Computed values

## CdZn₄Te₅ in Cm
PBEsol results
transverse elastic wave velocity in the polycrystal: 1.931 km/s
θ_D^el: 209.1 K

## Cd₅HgS₂Se₄ in P1
Stillinger-Weber (force field) results
transverse elastic wave velocity in the polycrystal: 2.314 km/s
θ_D^el: 256.1 K